Simulation summary

[ωB97M-V//PBE0-D3(BJ)] gas-phase reaction Cu(acac)(PH3) → Cu(acac) + PH3, acac: acetylacetonato (remark: this method missed its lab check): ΔH_diss(298 K) of the bond = 126.6 kJ mol⁻¹, free energy change ΔG for the reaction at 298 K, 1 bar = 90 kJ mol⁻¹, free energy change ΔG for the reaction at 500 K, 1 bar = 63 kJ mol⁻¹, free energy change ΔG for the reaction at 700 K, 1 bar = 36 kJ mol⁻¹
[LDA on r2SCAN+rVV10 geometries] unsupported 5-cation-layer Hf0.5Zr0.5O2 (111) slab cleaved from the monoclinic P21/c phase, hafnium planes alternating with zirconium planes, each surface carrying 2 NH in place of 2 O per 49 Å² cell (remark: not checked against measurements): γ_surf (mean of both faces, relative to the crystal and free NH3 and H2O at 0 K) = 2.1 J m-2, excess energy over the bulk monoclinic (P21/c) polymorph and free NH3 and H2O molecules at 0 K = 655.6 meV per cation, energy per O-to-NH exchange on the clean film by reaction with NH3 and loss of H2O (products minus reactants) = 0.865 eV
[LAK on r2SCAN geometries] InGaZnO4 (amorphous, low density, 4.75 g/cm³), O atom (bonded to 1 Ga and 2 Zn; to 1 In, 1 Ga and 2 Zn without the defect; 3.35 Å from the defect) at interstitial H (charge -1; as a hydroxyl; nearest metals Zn at 2.4 Å, In at 2.7 Å, In at 2.8 Å, Zn at 2.9 Å and In at 2.9 Å) (remark: such values missed their lab check; a learned potential made the glass; metals trap two of the electrons, and in HSE06 such forms are almost never as stable as charge +1; includes a lasting rearrangement of the glass; the sign means little, as η is near 1): NQCC C_Q for ¹⁷O = -3.88 MHz
[ωB97M-V//ωB97X-D3(BJ)] gaseous GaH(NHMe), name: hydrido(methylamido)gallium (remark: not checked against measurements): adiabatic electron affinity (EA_a) = 1.28 eV
[r2SCAN+rVV10] one Mn atom on a free-standing pristine WS2 monolayer with the trigonal prismatic 1H structure, in its adsorbed configuration: Bader charge on the Mn atom = 0.74 e, Hirshfeld spin population of Mn, N↑ − N↓ = 5.33 Bohr magnetons, total magnetic moment = 5 Bohr magnetons, closest Mn–S distance = 2.52 Å, closest Mn–W distance = 3.22 Å
[r²SCAN] titanium(III) nitride [No. 225], freestanding 2.96-nm-thick (100)-oriented thin film, thickness of 14 atomic planes (remark: this method missed its lab check on elements' work functions): Φ = 2.79 eV
[r²SCAN] La,Y-codoped t-Hf0.5Zr0.5O2 (P42/nmc) with 6.25% La and 6.25% Y on the cation sublattice and 3.12% of O sites vacant for charge compensation, fully relaxed, single Hf14Zr14La2Y2O62 SQS (remark: not checked against measurements): smallest of the three pseudocubic lattice parameters = 5.146 Å, b_pc (a_pc ≤ b_pc ≤ c_pc) = 5.151 Å, pseudocubic long-axis length = 5.186 Å
[r²SCAN] 4H-SiC (space group P6₃mc) in which P replaces 2.78% of the C atoms (1.3×10²¹ cm⁻³), neutral impurity under periodic boundary conditions, hexagonal-layer site surrounded by 4 Si, site-symmetry group 3m, cell held at the undoped r2SCAN lattice, without spin-orbit coupling (remark: not checked against measurements; another form is close in energy, and other methods may prefer it): E_F − E_C = 0.346 eV
[harmonic transition-state theory on optB88-vdW//rev-vdW-DF2] bimolecular surface reaction of RhF5 and AlH3F adsorbates to RhHF5 and AlH2F adsorbates on the (111) face of rhodium (remark: the same calculation in rev-vdW-DF2 missed its lab check on barriers; a much lower path may exist; only an estimate, as no saddle converged; further bonds break past the saddle): log10 of the forward rate constant in s⁻¹ at 200 °C, per site at unit coverages = -8.5, log10 of the forward rate constant in s⁻¹ at 300 °C, per site at unit coverages = -4.7, log10 of the forward rate constant in s⁻¹ at 400 °C, per site at unit coverages = -2.1
[HSE06-D3(BJ)//r2SCAN+rVV10 with a ωB97M-V cluster correction] Cl/Ge(111), reaction SiH3(g) + Cl* → SiH3Cl(g) (abstraction by a radical) at a surface Ge atom, 1.25 nm² slab cell (remark: not checked against measurements; its electronic state is in doubt): reaction energy from separated reactants to adsorbed products, before desorption = -1.55 eV, ΔE_des of the gaseous product = 0.37 eV
[r2SCAN-D4//ωB97X-D3(BJ)] reaction HfCl2(NH3)(g) → HfCl(NH3)(g) + Cl(g) (remark: not checked against measurements): energy required to break the bond at T = 0 K = 5.15 eV
[CCSD(T)//ωB97X-D3(BJ)] electron-impact cracking of NiOI gas to NiO⁺ + I + 2e⁻ (remark: not checked against measurements): thermodynamic threshold (T = 0 K) = 11.26 eV
[r²SCAN] Ta_Si at the Σ11 (113)[1-10] symmetric tilt grain boundary in CaF2-type CoSi2, 1 solute atom per 0.94 nm² (remark: not checked against measurements): energy change on moving the solute from a substitutional site in bulk CoSi2 to the most stable segregation site = -0.59 eV
[RPBE//rev-vdW-DF2] N(CH3)3 on the Al-terminated (110) surface of Al3Ta (remark: the same calculation in rev-vdW-DF2 missed its lab check): adsorption energy E_ads (negative = bound) = -0.29 eV, ΔE_form with CH4, NH3 and H2 gases as the energy reference = 2.88 eV
[harmonic transition-state theory on RPBE//rev-vdW-DF2] reaction AlH3(N(CH3)3)* → AlH3* + N(CH3)3* on Ru(0001) precovered with 13.8 Al per nm², simulation cell of 1.02 nm² in the surface plane (remark: the surface itself rearranges; no saddle, as the path falls straight to the products; may be too fast, as any rise to the separated fragments isn't counted): log10 of the reaction probability per incident gas molecule at 300 °C = -6.1
[transition-state theory on optB88-vdW//r2SCAN+rVV10 (no better than guessing on published processes)] adsorbate-free Mo(110) against non-crystalline Si3N4 with 4.3 NH2 and 4.3 NH per square nanometre, initial uptake of tricarbonyl(cycloheptatriene)molybdenum after the inhibitor 3-hexyne (100 Pa; a layer with a one-molecule gap in each cell wherever it stays), at 10 Pa precursor (remark: r2SCAN+rVV10 missed its lab check on sticking probabilities; first steps on ideal surfaces, not a film's selectivity; one patch of a glass that a learned potential made; the slab has a lower form; this approach missed its lab check on selectivity; uptake on Mo(110) is rough): log10 of the ratio of the uptake rate on Mo(110) to that on Si3N4 at 150 °C = 12.3, log10 of the ratio of the uptake rate on Mo(110) to that on Si3N4 at 250 °C = 11.0, log10 of the ratio of the uptake rate on Mo(110) to that on Si3N4 at 350 °C = 9.8